At the WC level, the (010) surface of Nb2Sn3 in Cmce, orthorhombic (10.1 Å thick film) shows a density of states within about 0.2 eV of the Fermi energy of 0.577 states/eV per atom. According to MGGAC, a neutral Tl-on-Cr antisite in BaTl2Cr2O8 in R-3m (26-atom cell) (remark: doubtful) has a total magnetic moment per cell of 0.125 μB and a largest local spin magnetic moment μ_spin of 0.039 μB. According to PBEsol, the (001) surface of Rb2CdO2 in Pbcn, orthorhombic (6.3 Å thick film) has a surface energy σ of 0.26 J/m². At the PBEsol level, neutral B(i) in Zr2PbO2 in I4/mmm, tetragonal (cell size N_atoms = 25) shows a density of states within about 0.4 eV of the Fermi energy of 0.329 states/eV per atom. At the HISS level, the (110) surface of InGa2As3 in C2221, orthorhombic (11.0 Å thick film) shows an EA of 3.56 eV. At the rVV10 level, Zn(Cu) (next to 6 Cu and 6 Ni) in CoNiCu2 in P-6m2, hexagonal (6.25% Zn substitution) shows a density of states within about 0.4 eV of the Fermi energy of 0.963 states/eV per atom, a spin polarization ratio near the Fermi energy of -33.68 %, a total magnetic moment per cell of 12.55 μB and a largest local spin magnetic moment μ_spin of 1.590 μB. According to r2SCAN+rVV10, S substituting for O (next to 2 Bi) in Bi6MoO12 in R-3 (1 in 24) (remark: doubtful: it includes the strain energy of another functional's geometry) has a ΔE_sub of 3.08 eV. According to WC, the (110) surface of Ti3MnPd4 in P4/mmm, tetragonal (10.9 Å thick film) has a calculated band-gap energy of 0.00 eV.